Computed values

At the LAK on r2SCAN geometries level, an In atom (bonded to 5 O; 3.37 Å from the defect) at an O vacancy (charge +2; the missing O was bonded to 3 In; nearest metals In at 2.1 Å, In at 2.5 Å, In at 3.3 Å, In at 3.4 Å and In at 3.5 Å) in In2O3 in the amorphous phase (remark: such values missed their lab check, which had only other elements; a learned potential made the glass; includes a lasting rearrangement of the glass) shows a quadrupole coupling C_Q of ¹¹⁵In of 288 MHz. At the LAK on r2SCAN geometries level, an In atom (bonded to 6 O; to 5 O without the defect; 3.05 Å from the defect) at an O vacancy holding one H (charge -1; as H on metal; the missing O was bonded to 3 In and 1 Zn; nearest metals In at 1.7 Å, Zn at 2.0 Å, Zn at 2.2 Å, Zn at 2.7 Å and Zn at 3.0 Å) in amorphous In-Zn oxide (In:Zn = 1:3) (remark: such values missed their lab check, which had only other elements; a learned potential made the glass; it may ionize in a larger cell; metals trap two of the electrons, and in HSE06 such forms are almost never as stable as charge +1) shows a quadrupole coupling C_Q of ¹¹⁵In of 269 MHz. At the HSE06 on r2SCAN geometries level, an In atom (neighbours O at 2.13, 2.15, 2.18, 2.19 and 2.46 Å; H at 1.86 Å; nearest metal Zn at 3.10 Å; 1.86 Å from the defect) at interstitial H (charge -1; as H on metal; nearest metals In at 1.9 Å, In at 1.9 Å, In at 3.1 Å, Zn at 3.1 Å and Zn at 3.2 Å) in amorphous ternary oxide containing indium and zinc in a mole ratio of 1 to 2 (remark: such values missed their lab check, which had only other elements; a learned potential made the glass; usually not the lowest form at this charge) shows a quadrupole coupling C_Q of ¹¹⁵In of 216 MHz and a field-gradient asymmetry η of 0.31. At the r²SCAN level, an In atom (bonded to 5 O; to 6 O without the defect; 2.24 Å from the defect) at an O vacancy holding one H (charge -1; as H on metal; the missing O was bonded to 3 In; nearest metals Ga at 1.6 Å, In at 2.1 Å, In at 2.1 Å, In at 2.2 Å and In at 3.9 Å) in amorphous phase of In-Ga-Zn-O with 10:1:1 cation stoichiometry (remark: such values missed their lab check, which had only other elements; a learned potential made the glass; it may ionize in a larger cell; metals trap two of the electrons, and in HSE06 such forms are almost never as stable as charge +1) shows a quadrupole coupling C_Q of ¹¹⁵In of -255 MHz and a field-gradient asymmetry η of 0.85. According to r²SCAN, an In atom (bonded to 5 O; 3.68 Å from the defect) at interstitial H (charge -1; as H on metal; nearest metals Ga at 1.9 Å, In at 2.0 Å, Zn at 2.5 Å, In at 3.0 Å and In at 3.1 Å) in amorphous phase of In-Ga-Zn-O with 2:1:1 cation stoichiometry (remark: such values missed their lab check, which had only other elements; a learned potential made the glass; usually not the lowest form at this charge) has a quadrupole coupling C_Q of ¹¹⁵In of -111 MHz and a field-gradient asymmetry η of 0.49. At the LAK on r2SCAN geometries level, an In atom (bonded to 5 O at 2.06 to 2.28 Å) in amorphous In-Zn oxide (In:Zn = 2:1) (defect-free, quenched sample 1) (remark: such values missed their lab check, which had only other elements; a learned potential made the glass) shows a quadrupole coupling C_Q of ¹¹⁵In of -258 MHz. According to r²SCAN, an In atom (bonded to 6 O; 2.72 Å from the defect) at interstitial H (charge +1; as a hydroxyl; nearest metals Zn at 2.4 Å, In at 2.6 Å, In at 2.7 Å, Ga at 2.9 Å and In at 3.4 Å) in underdense amorphous InGaZnO4 of density 5.53 g/cm³ (remark: such values missed their lab check, which had only other elements; a learned potential made the glass; includes a lasting rearrangement of the glass) has a quadrupole coupling C_Q of ¹¹⁵In of 299 MHz and a field-gradient asymmetry η of 0.80. According to HSE06 on r2SCAN geometries, an In atom (bonded to 5 O; 3.22 Å from the defect) at interstitial H (charge +1; as a hydroxyl; nearest metals In at 2.6 Å, In at 2.7 Å, Zn at 2.9 Å, In at 3.2 Å and In at 3.3 Å) in amorphous phase of In-Ga-Zn-O with 4:2:3 cation stoichiometry (remark: such values missed their lab check, which had only other elements; a learned potential made the glass) has a quadrupole coupling C_Q of ¹¹⁵In of 292 MHz.